Relaxed structures from a DFT study of As on Al's site at the Al core of the perfect 60° dislocation in AlAs (F-43m)

They can include metastable forms and reference structures, such as a clean host or a free molecule. Learned potentials proposed many of the starting structures, and made any amorphous part.

The defect in the dipole's cell (Al287As289, charge -2), relaxed in r2SCAN:
576
Lattice="18.933 -19.7561 -0.9002 22.6942 19.7561 0.4501 0 0 16.0645" pbc="T T T"
As 24.792 -0.433 -0.233
As 23.027 -3.705 -0.013
Al 18.334 -2.875 -0.025
Al 25.339 -2.855 -0.015
As 20.884 -6.991 0.146
Al 23.195 -6.165 0.118
As 16.092 -3.75 0.068
As 30.38 -3.413 0.13
As 20.66 -16.867 0.199
Al 23.033 -16.033 0.199
As 23.201 -13.562 0.225
Al 25.562 -12.765 0.238
As 25.622 -10.271 0.211
Al 20.936 -9.453 0.21
Al 27.965 -9.427 0.246
As 27.979 -6.905 0.173
Al 16.264 -6.195 0.217
Al 30.321 -5.977 0.229
Al 16.121 -16.061 0.256
As 16.279 -13.604 0.322
Al 18.581 -12.752 0.258
As 18.629 -10.292 0.26
Al 14.06 -9.5 0.386
As 14.007 -7.069 0.394
Al 11.626 -3.015 0.422
Al 32.936 -2.775 0.386
As 11.122 -0.635 0.352
As 11.773 -10.315 0.515
As 33.66 -0.394 0.51
Al 9.46 -6.383 0.625
As 40.493 -0.436 0.568
Al 36.02 0.41 0.578
As 7.139 -7.065 0.738
As 9.452 -3.997 0.751
As 36.513 2.842 0.768
Al 5.168 -2.836 0.885
Al 32.187 3.949 0.935
Al 34.474 7.025 0.898
Al 1.227 0.451 1.032
As 32.149 6.349 1.014
As 5.753 -0.422 1.075
Al 8.192 0.341 1.078
As 30.317 0.914 1.109
As 8.856 2.761 1.129
Al 29.84 10.274 1.125
Al 11.361 3.466 1.249
As 11.331 6.014 1.229
As 13.674 9.456 1.236
As 29.875 3.282 1.305
As 25.32 6.187 1.348
Al 13.665 6.937 1.299
Al 27.572 7.087 1.273
As 20.68 9.447 1.338
As 27.533 9.514 1.252
Al 16.024 10.274 1.299
Al 22.987 10.292 1.321
As 16.095 12.757 1.279
As 23.046 12.753 1.332
Al 18.452 13.568 1.332
Al 25.348 13.626 1.299
As 16.252 2.843 1.437
Al 25.478 3.738 1.432
As 18.411 6.15 1.381
Al 20.722 6.983 1.385
As 18.665 16.032 1.373
As 25.537 16.078 1.367
Al 21.037 16.886 1.395
As 14.417 -0.527 1.528
As 23.226 2.862 1.511
Al 18.565 3.683 1.479
Al 16.662 0.389 1.638
As 21.363 -0.437 1.738
Al 23.631 0.422 1.75
As 28.299 -0.29 1.772
As 19.522 -3.714 2.005
As 26.65 -3.6 2.039
Al 21.806 -2.876 1.97
As 24.418 -6.954 2.141
Al 19.703 -6.17 2.146
Al 14.918 -2.918 2.056
Al 29.016 -2.717 2.08
Al 19.542 -16.033 2.216
Al 22.05 -12.734 2.234
As 22.111 -10.263 2.219
Al 24.443 -9.437 2.21
As 17.42 -7.019 2.224
Al 26.75 -6.096 2.161
As 17.214 -16.902 2.251
As 19.721 -13.571 2.258
Al 15.163 -12.764 2.344
As 29.124 -10.32 2.269
Al 17.479 -9.471 2.274
As 31.486 -6.892 2.261
As 15.193 -10.32 2.379
Al 12.86 -6.274 2.419
Al 33.873 -6.147 2.381
As 12.74 -3.854 2.412
As 34.052 -3.679 2.405
Al 32.608 0.718 2.425
Al 10.623 -9.549 2.549
Al 36.48 -2.873 2.485
As 10.601 -7.142 2.608
As 37.08 -0.456 2.575
Al 39.431 0.416 2.59
Al 6.051 -6.213 2.767
Al 8.45 -3.104 2.797
Al 35.464 3.742 2.791
As 6.136 -3.777 2.869
As 33.15 3.039 2.935
As 35.562 6.179 2.887
As 2.307 -0.402 3.037
As 9.02 -0.731 3.102
Al 4.683 0.447 3.078
As 5.241 2.879 3.105
Al 7.676 3.633 3.133
Al 31.017 7.084 3.073
As 30.991 9.5 3.111
As 7.786 6.126 3.151
Al 10.16 6.91 3.218
Al 12.511 10.338 3.225
As 12.666 2.733 3.29
As 14.885 6.131 3.331
As 28.728 6.298 3.261
As 17.195 9.443 3.32
As 24.123 9.461 3.322
Al 19.525 10.27 3.344
Al 26.402 10.337 3.26
As 19.595 12.736 3.342
As 26.436 12.774 3.291
Al 21.924 13.583 3.346
Al 13.137 0.267 3.437
Al 14.995 3.643 3.406
Al 28.79 3.875 3.432
As 21.889 6.159 3.399
Al 17.219 6.966 3.374
Al 24.175 7.005 3.361
As 22.137 16.042 3.396
Al 24.471 16.925 3.388
As 19.776 2.859 3.51
As 26.599 2.916 3.464
Al 22.063 3.701 3.505
As 17.886 -0.441 3.69
Al 20.159 0.41 3.707
As 24.876 -0.412 3.773
Al 27.124 0.524 3.792
As 23.039 -3.694 4.003
Al 18.334 -2.875 3.991
Al 25.356 -2.845 4.023
Al 23.198 -6.158 4.135
As 16.091 -3.751 4.083
As 30.371 -3.429 4.149
As 20.663 -16.867 4.215
Al 23.035 -16.033 4.215
As 23.201 -13.563 4.241
As 25.621 -10.273 4.227
Al 20.936 -9.451 4.225
As 20.887 -6.987 4.16
As 27.975 -6.91 4.191
Al 16.262 -6.196 4.232
Al 30.317 -5.981 4.24
Al 16.098 -16.065 4.265
As 16.274 -13.606 4.336
Al 18.577 -12.753 4.272
Al 25.562 -12.766 4.253
As 18.63 -10.292 4.275
Al 27.964 -9.428 4.259
Al 14.056 -9.505 4.403
As 14.006 -7.073 4.41
Al 11.627 -3.014 4.439
Al 32.909 -2.761 4.385
As 11.123 -0.633 4.37
As 33.535 -0.36 4.432
As 11.771 -10.327 4.533
Al 35.941 0.417 4.544
Al 9.46 -6.38 4.642
As 40.509 -0.441 4.59
As 7.14 -7.059 4.753
As 9.453 -3.994 4.767
As 36.482 2.841 4.782
Al 5.168 -2.838 4.901
Al 34.461 7.009 4.926
Al 32.115 3.88 5.04
As 32.15 6.299 5.048
As 5.751 -0.423 5.091
Al 8.19 0.34 5.094
Al 1.235 0.45 5.051
As 8.855 2.761 5.145
Al 29.84 10.282 5.14
As 11.33 6.014 5.245
As 27.53 9.532 5.25
Al 11.36 3.466 5.265
Al 13.663 6.938 5.317
Al 27.569 7.11 5.264
As 13.673 9.458 5.255
Al 16.023 10.274 5.319
Al 22.991 10.291 5.336
As 16.094 12.756 5.301
As 23.047 12.752 5.347
Al 18.452 13.567 5.35
Al 25.351 13.619 5.315
As 29.903 3.028 5.372
As 18.414 6.151 5.397
As 25.325 6.184 5.363
Al 20.726 6.982 5.402
As 20.683 9.447 5.355
As 18.666 16.028 5.392
As 25.538 16.073 5.383
Al 21.038 16.884 5.412
As 14.42 -0.525 5.545
As 16.256 2.844 5.453
As 23.228 2.859 5.527
Al 18.57 3.684 5.494
Al 25.483 3.729 5.487
As 21.378 -0.434 5.742
Al 16.666 0.391 5.655
As 28.284 -0.405 5.773
Al 23.655 0.418 5.754
As 19.525 -3.711 6.019
Al 21.809 -2.872 5.985
As 26.623 -3.664 6.064
Al 14.919 -2.916 6.072
Al 28.969 -2.752 6.09
Al 19.533 -16.037 6.227
Al 22.044 -12.741 6.249
As 22.102 -10.273 6.235
Al 24.432 -9.453 6.226
As 17.423 -7.015 6.239
As 24.398 -6.98 6.157
Al 19.705 -6.167 6.162
Al 26.725 -6.131 6.182
As 17.203 -16.904 6.257
As 19.715 -13.575 6.272
As 29.124 -10.316 6.285
Al 17.483 -9.466 6.289
As 31.482 -6.879 6.28
Al 15.172 -12.757 6.361
As 15.199 -10.313 6.395
Al 12.863 -6.271 6.435
Al 33.868 -6.127 6.393
As 12.742 -3.851 6.428
As 34.043 -3.652 6.408
Al 36.472 -2.861 6.495
As 37.038 -0.441 6.549
Al 32.657 0.586 6.545
Al 10.626 -9.543 6.563
As 10.604 -7.136 6.623
Al 39.403 0.417 6.585
Al 30.189 0.854 6.584
Al 6.052 -6.215 6.785
Al 8.45 -3.105 6.813
Al 35.463 3.752 6.829
As 6.136 -3.778 6.886
As 35.578 6.188 6.909
As 33.197 2.988 6.982
As 9.019 -0.731 7.118
As 2.311 -0.403 7.056
Al 4.685 0.447 7.095
As 5.242 2.879 7.121
Al 7.676 3.634 7.149
Al 31.009 7.099 7.076
As 30.994 9.514 7.124
As 7.786 6.127 7.167
Al 10.161 6.912 7.234
Al 12.509 10.348 7.243
As 12.666 2.733 7.305
Al 28.797 3.967 7.323
As 14.885 6.131 7.347
As 28.702 6.378 7.261
As 17.196 9.442 7.337
As 24.126 9.462 7.339
Al 26.41 10.323 7.281
As 26.439 12.764 7.309
Al 14.995 3.644 7.421
As 21.895 6.158 7.415
Al 17.219 6.966 7.39
Al 24.183 7.006 7.374
Al 19.526 10.27 7.36
As 19.595 12.736 7.359
Al 21.924 13.582 7.362
As 22.136 16.041 7.414
Al 24.471 16.924 7.403
Al 13.136 0.267 7.452
As 19.778 2.859 7.526
As 26.646 2.876 7.47
Al 22.066 3.697 7.52
As 17.897 -0.438 7.705
Al 20.175 0.41 7.718
As 24.843 -0.412 7.796
Al 27.136 0.433 7.763
As 23.03 -3.701 8.019
Al 18.337 -2.873 8.006
Al 25.342 -2.843 8.028
As 16.095 -3.747 8.099
As 20.658 -16.869 8.227
Al 23.032 -16.035 8.229
As 25.62 -10.275 8.243
Al 20.934 -9.453 8.241
As 20.882 -6.991 8.177
As 27.978 -6.913 8.208
Al 16.267 -6.191 8.248
Al 23.192 -6.163 8.151
As 30.368 -3.401 8.169
Al 16.114 -16.063 8.285
As 23.2 -13.565 8.256
Al 18.58 -12.752 8.289
Al 25.561 -12.767 8.269
As 18.629 -10.292 8.292
Al 27.965 -9.429 8.277
Al 30.314 -5.957 8.261
As 16.281 -13.605 8.354
Al 14.064 -9.495 8.419
As 14.01 -7.065 8.426
Al 32.938 -2.738 8.414
As 11.123 -0.633 8.385
As 11.78 -10.308 8.549
Al 11.627 -3.014 8.455
As 33.693 -0.387 8.544
As 40.488 -0.435 8.594
Al 36.016 0.402 8.597
Al 9.46 -6.381 8.658
As 7.14 -7.062 8.771
As 9.453 -3.995 8.784
As 36.516 2.837 8.801
Al 5.168 -2.837 8.916
Al 34.472 7.032 8.935
Al 32.142 3.933 9.02
As 5.751 -0.422 9.108
Al 8.19 0.341 9.11
Al 1.222 0.45 9.061
As 32.162 6.345 9.053
Al 30.23 0.904 9.225
As 8.855 2.761 9.161
Al 29.841 10.278 9.158
Al 11.36 3.467 9.281
As 11.331 6.015 9.261
Al 13.664 6.94 9.332
Al 27.575 7.095 9.302
As 13.673 9.459 9.269
As 27.532 9.522 9.283
Al 16.022 10.28 9.331
As 16.09 12.763 9.311
Al 25.351 13.62 9.328
As 29.856 3.3 9.367
As 18.414 6.15 9.412
As 25.328 6.177 9.379
Al 20.726 6.982 9.413
As 20.683 9.447 9.37
Al 22.991 10.291 9.351
As 23.048 12.752 9.363
Al 18.449 13.573 9.364
As 18.659 16.036 9.403
As 25.538 16.074 9.398
Al 21.032 16.888 9.426
As 16.254 2.843 9.468
As 23.235 2.859 9.542
Al 18.568 3.683 9.507
Al 25.496 3.72 9.454
As 14.42 -0.526 9.558
Al 16.666 0.39 9.667
As 21.373 -0.435 9.769
Al 23.649 0.416 9.768
As 28.246 -0.352 9.859
As 19.522 -3.713 10.037
Al 21.805 -2.874 9.998
As 26.626 -3.65 10.069
Al 14.919 -2.916 10.088
Al 28.963 -2.706 10.11
Al 19.543 -16.035 10.246
Al 24.434 -9.45 10.242
As 24.402 -6.975 10.172
Al 19.704 -6.169 10.178
Al 26.729 -6.12 10.191
As 17.219 -16.903 10.278
As 19.72 -13.573 10.289
Al 22.047 -12.739 10.265
As 22.104 -10.272 10.251
As 29.123 -10.32 10.302
Al 17.483 -9.467 10.306
As 17.422 -7.016 10.256
As 31.481 -6.883 10.293
Al 15.17 -12.758 10.375
As 15.199 -10.315 10.411
Al 33.868 -6.138 10.414
As 12.742 -3.851 10.444
As 34.045 -3.672 10.435
Al 12.862 -6.272 10.451
Al 36.472 -2.866 10.515
Al 32.486 0.657 10.465
Al 10.623 -9.544 10.579
As 10.603 -7.138 10.641
As 37.088 -0.455 10.6
Al 39.431 0.416 10.621
Al 6.052 -6.211 10.799
Al 8.45 -3.103 10.829
Al 35.462 3.748 10.824
As 6.136 -3.776 10.902
As 35.576 6.186 10.917
As 33.189 2.996 10.966
As 9.021 -0.73 11.134
As 2.301 -0.402 11.069
Al 4.679 0.446 11.11
As 5.239 2.878 11.137
Al 31.009 7.088 11.091
As 30.992 9.506 11.144
Al 7.674 3.632 11.165
As 7.785 6.125 11.184
As 12.666 2.734 11.322
As 28.706 6.35 11.32
Al 10.16 6.91 11.251
Al 12.508 10.346 11.258
Al 26.403 10.337 11.294
As 26.437 12.774 11.325
Al 14.995 3.644 11.437
Al 28.781 3.93 11.407
As 14.885 6.132 11.362
As 21.89 6.159 11.429
Al 17.219 6.968 11.404
Al 24.179 7.004 11.383
As 17.195 9.445 11.35
As 24.125 9.46 11.354
Al 19.526 10.272 11.374
As 19.594 12.739 11.372
Al 21.923 13.584 11.376
As 22.134 16.044 11.427
Al 24.47 16.924 11.418
Al 13.138 0.267 11.467
As 19.775 2.859 11.54
As 26.608 2.912 11.499
Al 22.062 3.7 11.526
As 17.886 -0.442 11.721
Al 20.159 0.41 11.732
As 24.848 -0.414 11.83
Al 27.101 0.502 11.802
As 23.031 -3.699 12.034
Al 18.333 -2.875 12.022
Al 25.346 -2.849 12.035
As 16.091 -3.75 12.116
As 20.663 -16.868 12.248
Al 23.034 -16.034 12.248
As 20.884 -6.99 12.194
As 27.975 -6.914 12.22
Al 23.194 -6.162 12.165
As 30.363 -3.416 12.178
Al 16.114 -16.064 12.296
As 23.201 -13.564 12.273
Al 18.581 -12.752 12.305
Al 25.562 -12.767 12.285
As 18.63 -10.292 12.308
As 25.62 -10.275 12.259
Al 20.936 -9.453 12.257
Al 27.964 -9.43 12.292
Al 16.263 -6.196 12.265
Al 30.313 -5.967 12.273
As 16.28 -13.605 12.368
Al 14.058 -9.502 12.433
As 14.006 -7.071 12.442
Al 32.915 -2.748 12.422
As 11.124 -0.631 12.401
Al 11.628 -3.012 12.471
As 33.594 -0.363 12.451
As 11.772 -10.323 12.563
As 40.502 -0.439 12.627
Al 35.965 0.415 12.577
Al 9.461 -6.378 12.673
As 7.14 -7.055 12.786
As 9.454 -3.993 12.8
As 36.508 2.841 12.806
Al 5.167 -2.838 12.933
Al 34.465 7.013 12.945
Al 32.147 3.887 13.011
As 5.749 -0.422 13.122
Al 8.189 0.341 13.126
Al 1.231 0.45 13.086
As 32.152 6.304 13.067
As 8.854 2.761 13.178
Al 29.838 10.287 13.169
Al 11.36 3.466 13.297
As 11.33 6.015 13.278
Al 13.664 6.939 13.348
Al 27.554 7.131 13.308
As 13.673 9.459 13.285
As 27.525 9.549 13.299
Al 16.023 10.276 13.35
As 16.093 12.757 13.331
Al 25.35 13.62 13.348
As 29.911 3.063 13.371
As 18.413 6.151 13.427
As 25.316 6.191 13.4
Al 20.725 6.983 13.43
As 20.682 9.448 13.385
Al 22.99 10.291 13.365
As 23.047 12.753 13.378
Al 18.451 13.568 13.382
As 18.664 16.03 13.421
As 25.537 16.075 13.415
Al 21.036 16.885 13.444
As 16.254 2.843 13.484
Al 18.568 3.684 13.523
Al 25.465 3.737 13.486
As 14.419 -0.526 13.576
As 23.215 2.863 13.559
Al 16.664 0.39 13.685
As 21.353 -0.439 13.781
Al 23.619 0.421 13.774
As 28.293 -0.364 13.864
Al 21.804 -2.876 14.013
As 19.521 -3.714 14.053
As 26.626 -3.652 14.086
Al 14.919 -2.917 14.105
Al 28.975 -2.745 14.126
As 24.403 -6.975 14.188
Al 19.704 -6.17 14.194
Al 26.731 -6.125 14.206
As 17.209 -16.904 14.294
Al 19.538 -16.036 14.262
As 19.717 -13.574 14.306
Al 22.046 -12.74 14.282
As 22.104 -10.271 14.267
As 29.124 -10.316 14.319
Al 17.484 -9.467 14.322
Al 24.435 -9.45 14.257
As 17.422 -7.016 14.273
As 31.485 -6.881 14.308
Al 15.176 -12.755 14.391
As 15.199 -10.313 14.427
Al 33.871 -6.133 14.428
As 34.049 -3.657 14.442
Al 30.286 0.858 14.425
Al 12.862 -6.273 14.467
As 12.741 -3.853 14.46
Al 36.479 -2.867 14.529
Al 32.75 0.599 14.533
Al 10.625 -9.544 14.591
As 37.035 -0.443 14.598
Al 39.404 0.418 14.63
As 10.603 -7.138 14.656
Al 6.051 -6.214 14.818
Al 8.449 -3.105 14.846
Al 35.496 3.76 14.841
As 6.136 -3.778 14.919
As 35.58 6.193 14.934
As 33.222 3.002 14.976
As 9.019 -0.732 15.15
As 2.311 -0.402 15.089
Al 4.685 0.447 15.128
Al 31.012 7.101 15.088
As 5.242 2.88 15.155
Al 7.676 3.634 15.182
As 7.787 6.128 15.201
As 30.991 9.514 15.154
As 12.665 2.732 15.338
Al 28.771 3.962 15.304
As 28.707 6.369 15.301
Al 10.161 6.912 15.267
Al 12.511 10.345 15.274
Al 26.403 10.333 15.323
As 26.436 12.771 15.346
As 14.885 6.13 15.378
As 21.888 6.16 15.449
Al 17.219 6.964 15.421
Al 24.173 7.012 15.405
As 17.196 9.441 15.367
As 24.121 9.466 15.373
Al 19.526 10.269 15.391
As 19.596 12.736 15.39
Al 21.924 13.582 15.393
As 22.137 16.041 15.445
Al 24.471 16.926 15.434
Al 13.136 0.266 15.484
As 26.616 2.901 15.499
Al 14.995 3.643 15.453
As 19.771 2.859 15.56
Al 22.055 3.701 15.551
As 17.887 -0.441 15.74
Al 20.16 0.411 15.754
Al 27.025 0.466 15.773
